First-principles data

## ZrO2, tetragonal, S.G. P42/nmc, 25% of cation sites occupied by Sn, stress-free, one quasi-random Zr24Sn8O64 cell
LDA results
remark: the same calculation in r2SCAN+rVV10 missed its lab check; the tetragonal cell is distorted, and is tetragonal only on average
energy above the polar orthorhombic phase (Pca2_1): 8.2 meV per formula unit

## tetragonal (P42/nmc) HfO2 with Co on 3.12% of the cation sites and compensating vacancies on 1.56% of the O sites, stress-free, one quasi-random Hf31CoO63 cell
HSE06 on r2SCAN+rVV10 geometries results
remark: the same calculation in r2SCAN+rVV10 missed its lab check
energy above the polar orthorhombic phase (Pca2_1): 55.8 meV per formula unit

## P42/nmc-phase HfO2 with 12.5% Ce on the cation sublattice, dopants filling neighbouring cation planes one by one, the planes normal to the c axis of the polar phase, stress-free, Hf28Ce4O64 cell
r2SCAN+rVV10 results
remark: this method missed its lab check; the tetragonal cell is distorted, and is tetragonal only on average
energy above the polar orthorhombic phase (Pca2_1): 36.1 meV per formula unit

## Pb-doped tetragonal (P42/nmc) Hf0.5Zr0.5O2 with Pb on 6.25% of cation sites and compensating vacancies on 3.12% of O sites, stress-free, one quasi-random Hf15Zr15Pb2O62 cell
LDA results
remark: the same calculation in r2SCAN+rVV10 missed its lab check; the tetragonal cell is distorted, and is tetragonal only on average
energy above the polar orthorhombic phase (Pca2_1): 1.0 meV per formula unit

## P21/c ZrO2 with 9.38% of the cations replaced by Ge, stress-free, one quasi-random Zr29Ge3O64 cell
r²SCAN results
remark: not checked against measurements; the polar phase is strongly distorted
energy above the polar orthorhombic phase (Pca2_1): -37.5 meV per formula unit

## Sm-doped tetragonal (P42/nmc) HfO2 with Sm on 18.8% of cation sites and compensating vacancies on 4.69% of O sites, stress-free, one quasi-random Hf26Sm6O61 cell
r²SCAN results
remark: the same calculation in r2SCAN+rVV10 missed its lab check; the polar phase is strongly distorted; the tetragonal cell is distorted, and is tetragonal only on average; nearer to cubic than to tetragonal
energy above the polar orthorhombic phase (Pca2_1): -66.0 meV per formula unit

## Al-Ta co-doped m-HfO2 (P21/c), 3.12 cat% Al and 3.12 cat% Ta, stress-free, one quasi-random Hf30AlTaO64 cell
PBEsol results
remark: not checked against measurements
energy above the polar orthorhombic phase (Pca2_1): -63.4 meV per formula unit

## monoclinic (P21/c) ZrO2 with Bi on 6.25% of the cation sites and compensating vacancies on 1.56% of the O sites, stress-free, one quasi-random Zr30Bi2O63 cell
LDA results
remark: not checked against measurements
energy above the polar orthorhombic phase (Pca2_1): -21.8 meV per formula unit

## antipolar Pbca phase of Hf0.5Zr0.5O2 with Mg substituted on 3.12% of the cation sites and 1.56% of the O sites vacant for charge compensation, stress-free, one quasi-random Zr16Hf15MgO63 cell
PBEsol results
remark: not checked against measurements
energy above the polar orthorhombic phase (Pca2_1): -10.8 meV per formula unit

## HfO2 in the orthorhombic Pbcn structure with 3.12% Lu and 3.12% Ta substitution on the cation sublattice, stress-free, one quasi-random Hf30LuTaO64 cell
HSE06 on r2SCAN+rVV10 geometries results
remark: not checked against measurements
energy above the polar orthorhombic phase (Pca2_1): -7.7 meV per formula unit

## monoclinic (P21/c) Hf0.5Zr0.5O2 with Gd on 3.12% of the cation sites and Ta on 3.12% of the cation sites, stress-free, one quasi-random Hf15Zr15GdTaO64 cell
LDA results
remark: not checked against measurements
energy above the polar orthorhombic phase (Pca2_1): -40.1 meV per formula unit

## Y-Ta co-doped m-HfO2 (P21/c), 12.5 cat% Y and 12.5 cat% Ta, stress-free, one quasi-random Hf24Y4Ta4O64 cell
r²SCAN results
remark: not checked against measurements
energy above the polar orthorhombic phase (Pca2_1): -40.9 meV per formula unit

## HfO2:Y,Ce (P21/c monoclinic), Y on 12.5% and Ce on 6.25% of cation sites, compensating vacancies on 3.12% of O sites, stress-free, one quasi-random Hf26Y4Ce2O62 cell
r²SCAN results
remark: not checked against measurements; the polar phase is strongly distorted
energy above the polar orthorhombic phase (Pca2_1): -10.8 meV per formula unit

## tetragonal (P42/nmc) ZrO2 co-doped with 12.5 at.% Gd and 12.5 at.% Nb (cation basis), stress-free, one quasi-random Zr24Gd4Nb4O64 cell
r²SCAN results
remark: the same calculation in r2SCAN+rVV10 missed its lab check
energy above the polar orthorhombic phase (Pca2_1): -29.4 meV per formula unit

## P21/c HfO2 with 6.25% of the cations replaced by Cd, charge-balanced by O vacancies at 3.12% site concentration, stress-free, one quasi-random Hf30Cd2O62 cell
PBEsol results
remark: not checked against measurements
energy above the polar orthorhombic phase (Pca2_1): -48.0 meV per formula unit

## tetragonal P42/nmc ZrO2 co-doped with Y on 12.5% of cation sites and F on 6.25% of anion sites, stress-free, one quasi-random Zr28Y4O60F4 cell
LDA results
remark: the same calculation in r2SCAN+rVV10 missed its lab check
energy above the polar orthorhombic phase (Pca2_1): -5.1 meV per formula unit

## monoclinic (P21/c) ZrO2 with Al on 3.12% of the cation sites, Gd on 3.12% of the cation sites and compensating vacancies on 1.56% of the O sites, stress-free, one quasi-random Zr30AlGdO63 cell
HSE06 on r2SCAN+rVV10 geometries results
remark: not checked against measurements
energy above the polar orthorhombic phase (Pca2_1): -53.4 meV per formula unit

## antipolar Pbca phase of Hf0.5Zr0.5O2 with Ga substituted on 18.8% of the cation sites and 4.69% of the O sites vacant for charge compensation, stress-free, one quasi-random Hf13Zr13Ga6O61 cell
HSE06 on r2SCAN+rVV10 geometries results
remark: not checked against measurements
energy above the polar orthorhombic phase (Pca2_1): -2.5 meV per formula unit

## oxygen-deficient antipolar Pbca ZrO2 with cation fractions of 6.25% La and 3.12% Si compensated by vacancies at 1.56% of the oxygen positions, stress-free, one quasi-random Zr29La2SiO63 cell
HSE06 on r2SCAN+rVV10 geometries results
remark: not checked against measurements
energy above the polar orthorhombic phase (Pca2_1): 4.1 meV per formula unit

## tetragonal (P42/nmc) HfO2 with Ta on 12.5% of the cation sites and compensating vacancies on 3.12% of the cation sites, stress-free, one quasi-random Hf27Ta4O64 cell
r2SCAN+rVV10 results
remark: this method missed its lab check; the tetragonal cell is distorted, and is tetragonal only on average
energy above the polar orthorhombic phase (Pca2_1): 48.4 meV per formula unit

## antipolar orthorhombic (Pbca) Hf0.5Zr0.5O2 with Y on 3.12% of the cation sites, Ga on 3.12% of the cation sites and compensating vacancies on 1.56% of the O sites, stress-free, one quasi-random Hf15Zr15YGaO63 cell
r²SCAN results
remark: not checked against measurements
energy above the polar orthorhombic phase (Pca2_1): -10.7 meV per formula unit

## monoclinic P21/c HfO2 with 9.38% anion-site N doping and 4.69% of O sites vacant for charge compensation, stress-free, Hf32O55N6 cell
LDA results
remark: not checked against measurements
energy above the polar orthorhombic phase (Pca2_1): -43.7 meV per formula unit

## HfO2, tetragonal, S.G. P42/nmc, 37.5% of cation sites occupied by Ce, stress-free, one quasi-random Hf20Ce12O64 cell
r2SCAN+rVV10 results
remark: this method missed its lab check; the polar phase is strongly distorted; the tetragonal cell is distorted, and is tetragonal only on average
energy above the polar orthorhombic phase (Pca2_1): -13.2 meV per formula unit

## P21/c Hf0.5Zr0.5O2 with 6.25% of the cations replaced by Sb, charge-balanced by O vacancies at 1.56% site concentration, stress-free, one quasi-random Hf15Zr15Sb2O63 cell
PBEsol results
remark: not checked against measurements
energy above the polar orthorhombic phase (Pca2_1): -39.3 meV per formula unit

## Hf0.5Zr0.5O2, tetragonal, S.G. P42/nmc, 9.38% of cation sites occupied by Ce, stress-free, one quasi-random Zr15Hf14Ce3O64 cell
PBEsol results
remark: the same calculation in r2SCAN+rVV10 missed its lab check
energy above the polar orthorhombic phase (Pca2_1): 26.7 meV per formula unit

## In-Nb co-doped m-ZrO2 (P21/c), 6.25 cat% In and 6.25 cat% Nb, stress-free, one quasi-random Zr28In2Nb2O64 cell
r²SCAN results
remark: not checked against measurements
energy above the polar orthorhombic phase (Pca2_1): -42.7 meV per formula unit

## antipolar Pbca phase of ZrO2 with Ni substituted on 3.12% of the cation sites and 1.56% of the O sites vacant for charge compensation, stress-free, one quasi-random Zr31NiO63 cell
HSE06 on r2SCAN+rVV10 geometries results
remark: not checked against measurements
energy above the polar orthorhombic phase (Pca2_1): 1.0 meV per formula unit

## Hf0.5Zr0.5O2:Y,Gd (P21/c monoclinic), Y on 6.25% and Gd on 6.25% of cation sites, compensating vacancies on 3.12% of O sites, stress-free, one quasi-random Hf14Zr14Y2Gd2O62 cell
LDA results
remark: not checked against measurements
energy above the polar orthorhombic phase (Pca2_1): -15.1 meV per formula unit

## tetragonal (P42/nmc) ZrO2 with Y on 3.12% of the cation sites and F on 1.56% of the anion sites, stress-free, one quasi-random Zr31YO63F cell
HSE06 on r2SCAN+rVV10 geometries results
remark: the same calculation in r2SCAN+rVV10 missed its lab check
energy above the polar orthorhombic phase (Pca2_1): 33.3 meV per formula unit

## HfO2 in the orthorhombic Pbcn structure with 12.5% Al and 12.5% Ta substitution on the cation sublattice, stress-free, one quasi-random Hf24Al4Ta4O64 cell
HSE06 on r2SCAN+rVV10 geometries results
remark: not checked against measurements
energy above the polar orthorhombic phase (Pca2_1): -57.4 meV per formula unit

## monoclinic (P21/c) Hf0.5Zr0.5O2 with Sc on 12.5% of the cation sites and compensating vacancies on 3.12% of the O sites, stress-free, one quasi-random Hf14Zr14Sc4O62 cell
r²SCAN results
remark: not checked against measurements
energy above the polar orthorhombic phase (Pca2_1): -49.2 meV per formula unit

## tetragonal (P42/nmc) HfO2 co-doped with 12.5 at.% La and 12.5 at.% Nb (cation basis), stress-free, one quasi-random Hf24La4Nb4O64 cell
PBEsol results
remark: the same calculation in r2SCAN+rVV10 missed its lab check
energy above the polar orthorhombic phase (Pca2_1): -25.0 meV per formula unit